DFT results

* MgO, complex formed by a missing O atom and a Sc-for-Mg substitution, charge 0, spin 1/2, about C2v symmetry, nucleus: Mg with 5 O at 2.10 to 2.12 Å, 4.08 Å from the atom with the most spin: HSE06 (remark: the isotropic part lacks core polarization) isotropic part of the ²⁵Mg hyperfine tensor 6.68 MHz, axial component b of the ²⁵Mg hyperfine tensor (A_∥ = A_iso + 2b) 0.27 MHz